According to DFT (r2SCAN), the (11$\bar{2}$0) Fe$_2$CoNi$_3$ surface in P$\bar{3}$m1 (t$_{film}$ = 7.4 Å) has a net magnetic moment μ of 1.69 μB/atom.

At the DFT (r2SCAN) level, Fe3Co2Pt4Ni in Pmm2 shows a net magnetic moment μ of 1.57 μB/atom.

According to WC, the (010) Hf$_2$CrN$_3$ surface in Immm (t$_{film}$ = 8.9 Å) has a net magnetic moment μ of 0.39 μB/atom.

At the HISS level, the (11$\bar{2}$0) FeCN$_2$ surface in P6$_3$/mmc (t$_{film}$ = 4.6 Å) (remark: not the ground state) shows a net magnetic moment μ of 1.00 μB/atom.

At the DFT-PBEsol level, LaIrRhO$_6$ in P312 (remark: not the ground state) shows a net magnetic moment μ of 0.30 μB/atom.

According to DFT-PBEsol, the (010) surface of La2ZnRhO6 in P21/c (11.3 Å film) has a net magnetic moment μ of 0.10 μB/atom.

At the DFT (LDA) level, the (100) Fe$_3$PtNi$_2$ surface in Cmmm (t$_{film}$ = 7.2 Å) shows a net magnetic moment μ of 1.67 μB/atom.

At the DFT-PBEsol level, a (100) slab of Ir$_3$Co (film thickness ~8 Å) (remark: doubtful) shows a net magnetic moment μ of 0.46 μB/atom.

According to SCAN+rVV10, NaMn3O6 in C2/m has a net magnetic moment μ of 0.80 μB/atom.

At the DFT-PBEsol level, the (010) Fe$_6$PdNi$_5$ surface in Cmmm (t$_{film}$ = 10.6 Å) shows a net magnetic moment μ of 1.63 μB/atom.

At the TASK level, CsRbVF$_2$Br$_4$ in I$\bar{4}$m2 shows a net magnetic moment μ of 0.11 μB/atom.

At the DFT-PBEsol level, the (110) Zr$_3$Fe$_2$Rh surface in P4/mmm (t$_{film}$ = 9.0 Å) shows a net magnetic moment μ of 0.00 μB/atom.

At the DFT-PBEsol level, FeCu$_4$Se$_2$S$_2$ in Fmm2 shows a net magnetic moment μ of 0.44 μB/atom.

According to DFT-PBEsol, a (11$\bar{2}$0) slab of RuCu (~8 Å thick, outermost Ru replaced by Co) has a net magnetic moment μ of 0.36 μB/atom.

At the DFT (r2SCAN) level, the (110) Fe$_5$Pt$_2$PdNi$_2$ surface in Pmmm (t$_{film}$ = 8.5 Å) shows a net magnetic moment μ of 1.79 μB/atom.

At the DFT (r2SCAN) level, the (11$\bar{2}$0) VTlF$_2$ surface in R$\bar{3}$m (t$_{film}$ = 4.9 Å) shows a net magnetic moment μ of 0.75 μB/atom.

According to r2SCAN+rVV10, MnPdPtO6 in P312 has a net magnetic moment μ of 0.33 μB/atom.

At the WC level, Zr2VCu3 in R-3m shows a net magnetic moment μ of 0.17 μB/atom.

At the r2SCAN+SOC level, RbCeSe$_2$ in R$\bar{3}$m shows a net magnetic moment μ of 0.25 μB/atom.

According to BEEF-vdW, the (110) HfTaMn$_2$ surface in P4/mmm (t$_{film}$ = 6.5 Å) has a net magnetic moment μ of 0.58 μB/atom.

At the DFT (r2SCAN) level, the (110) Cs$_2$NaTiBr$_6$ surface in Fm$\bar{3}$m (t$_{film}$ = 15.4 Å) shows a net magnetic moment μ of 0.10 μB/atom.

According to SCAN0, CuTaVO$_6$ in P1 (remark: not the ground state) has a net magnetic moment μ of 0.11 μB/atom.

At the r2SCAN+D3(BJ)-ATM level, the niobium tungsten vanadium sulfide Nb2WVS8 in Pmm2 (remark: doubtful) shows a net magnetic moment μ of 0.19 μB/atom.

According to DFT-PBEsol, MnPd$_4$Cu$_4$ in I4/mmm has a net magnetic moment μ of 0.48 μB/atom.